Computed values

PBEsol+DMFT run on Nb3Mo3CoAl (R3) finished: largest long-lived d-shell local moment in the paramagnetic state = 0.603 μB, largest instantaneous d-shell magnetic moment = 1.776 μB